Crystal; Case; Method; Remark; Result
Si3N4 film on the Si(001) substrate; "N vacancy with added H (charge 0; 0.3 Å into the amorphous Si3N4 from the interface; nearest its centre are H at 0.0 Å, Si at 1.5 Å and Si at 2.4 Å) in a stack"; PBEsol on HSE06 geometries; "atoms' shifts narrowly missed their lab check; one small model of the interface; atoms move off their sites"; "initial-state contribution to the defect-induced Si 2p binding-energy shift of an atom 2.6 Å from the defect's center 0.08 eV; initial-state N 1s BE shift due to the defect for the atom with the lower of 2 distinct values 2.7 Å from its center 0.03 eV; defect-induced initial-state N 1s binding-energy shift for one atom 2.7 Å from the defect center (higher-valued of 2 site types at that distance) 0.16 eV; initial-state contribution to the defect-induced Si 2p binding-energy shift of an atom 2.7 Å from the defect's center 0.17 eV; initial-state contribution to the defect-induced Si 2p binding-energy shift of an atom 2.9 Å from the defect's center 0.13 eV; initial-state contribution to the defect-induced Si 2p binding-energy shift of an atom 3.2 Å from the defect's center -0.28 eV"
adsorbed SiH3SiH2 on Si-terminated NbSi2(10-12) carrying 16.9 pre-adsorbed Nb per nm²; in-plane cell area 1.53 nm²; r2SCAN+rVV10//rev-vdW-DF2; "the same calculation in rev-vdW-DF2 missed its lab check on clean surfaces; the surface itself rearranges; the layer rearranges into a lower form than its reference; an adsorbed state may be short-lived; the layer is metastable"; formation energy ΔEf with respect to gaseous SiH4 and H2 -2.96 eV